Computed values

Formula; Symmetry; Functional; R(450 nm) [%]; R(550 nm) [%]; R(633 nm) [%]; R(650 nm) [%]
Mg3Cu2Zn9; Immm; r²SCAN; 76; 71; 77; 79
orthorhombic La3Os; Pnma; r²SCAN; 55; 55; 56; 57
orthorhombic Y3Ru3Zn8; Immm; r²SCAN; 59; 63; 64; 64
tetragonal MgFe4Al8; I4/mmm; r²SCAN; 49; 47; 50; 51
monoclinic Zr2Au3Al2; C2/m; r²SCAN; 52; 55; 56; 56
NaCl-type PaAs; -; r²SCAN; 39; 27; 25; 27
Sr2IrSi; Amm2; r²SCAN; 50; 46; 50; 50
orthorhombic Sc6RhIr5; Cmmm; r²SCAN; 31; 53; 65; 66